DFT results

Calculations on the electron-induced loss of a singly charged chlorine cation from gas-phase WOCl3 leaving neutral WOCl2 and 2 free electrons with PBE0-D3(BJ)//ωB97X-D3(BJ) (remark: not checked against measurements; a ground state's spin is unsure) yield a thermochemical threshold at 0 K of 16.76 eV.
Calculations on H⁻ formation from gaseous Co(O)H by electron-induced ion-pair dissociation, leaving CoO⁺ with r2SCAN-D4//ωB97X-D3(BJ) (remark: not checked against measurements) yield a thermochemical threshold at 0 K of 10.51 eV.
Calculations on the gas-phase dissociative ionization e⁻ + PO2H → PO2 + H⁺ + 2 e⁻ with PBE0-D3(BJ)//ωB97X-D3(BJ) (remark: not checked against measurements) yield a thermochemical threshold at 0 K of 16.94 eV.
With CCSD(T)//ωB97X-D3(BJ), we obtain for the dissociative attachment of a free electron to TiCl3(OH) (gas phase, products TiCl2(OH)⁻ and Cl) (remark: not checked against measurements; some of this molecule's thresholds have a large triples correction; a structure keeps a stray imaginary mode) a thermochemical threshold at 0 K of 2.71 eV.
With B2GP-PLYP-D3(BJ)//ωB97X-D3(BJ), we obtain for the gas-phase dissociative ionization e⁻ + SnMe3(NC4H8) → SnMe2(NC4H8)⁺ + CH3 + 2 e⁻ (ligand: pyrrolidino) (remark: not checked against measurements) a thermochemical threshold at 0 K of 8.60 eV.
Calculations on dissociative electron capture by PbO to give Pb + O⁻ in the gas phase with PBE0-D3(BJ)//ωB97X-D3(BJ) (remark: not checked against measurements; an atom's spin-orbit lowering may be too small) yield a thermochemical threshold at 0 K of 2.46 eV.
With PBE0-D3(BJ)//ωB97X-D3(BJ), we obtain for H⁻ formation from gaseous CH2ClI by electron-induced ion-pair dissociation, leaving CHClI⁺ (remark: not checked against measurements) a thermochemical threshold at 0 K of 11.37 eV.
Calculations on the gas-phase dissociative ionization e⁻ + EtCHO → CH2CHO + CH3⁺ + 2 e⁻ (parent molecule: propanal) with CCSD(T)//ωB97X-D3(BJ) yield a thermochemical threshold at 0 K of 13.34 eV.
With PBE0-D3(BJ)//ωB97X-D3(BJ), we obtain for the gas-phase dissociative ionization e⁻ + Ru(chd)(CO)3 → Ru(chd)(CO)2 + CO⁺ + 2 e⁻ (chd: 1,3-cyclohexadiene) (remark: not checked against measurements) a thermochemical threshold at 0 K of 15.79 eV.
With PBE0-D3(BJ)//ωB97X-D3(BJ), we obtain for the gas-phase dissociative ionization e⁻ + ReO2F2 → ReOF2 + O⁺ + 2 e⁻ (remark: not checked against measurements) a thermochemical threshold at 0 K of 19.47 eV.
With PBE0-D3(BJ)//ωB97X-D3(BJ), we obtain for the gas-phase ion-pair formation e⁻ + IrCp(CNMe) → Ir(CNMe)⁺ + Cp⁻ + e⁻ (CNMe: methyl isocyanide) (remark: not checked against measurements; a ground state's spin is unsure) a thermochemical threshold at 0 K of 8.74 eV.
Calculations on the gas-phase dissociative ionization e⁻ + HfCl4(SMe2) → HfCl3(SMe2)⁺ + Cl + 2 e⁻ with r2SCAN-D4//ωB97X-D3(BJ) (remark: not checked against measurements) yield a thermochemical threshold at 0 K of 10.84 eV.
With B2GP-PLYP-D3(BJ)//ωB97X-D3(BJ), we obtain for the gas-phase dissociative ionization e⁻ + RuBr2(CO)4 → RuBr2(CO)3⁺ + CO + 2 e⁻ (remark: not checked against measurements) a thermochemical threshold at 0 K of 10.23 eV.
Calculations on dissociative electron attachment to gas-phase AuCl producing Au⁻ and Cl with B2GP-PLYP-D3(BJ)//ωB97X-D3(BJ) (remark: not checked against measurements) yield a thermochemical threshold at 0 K of 0.70 eV.
Calculations on the electron-induced cleavage of a free Bi(SiH3)3 molecule into neutral Bi(SiH3)2, the SiH3⁺ fragment ion and 2 outgoing electrons with CCSD(T)//ωB97X-D3(BJ) (remark: not checked against measurements) yield a thermochemical threshold at 0 K of 10.30 eV.
Calculations on the gas-phase dissociative electron attachment e⁻ + SbHCl → SbH + Cl⁻ with ωB97M-V//ωB97X-D3(BJ) (remark: not checked against measurements) yield a thermochemical threshold at 0 K of -0.43 eV.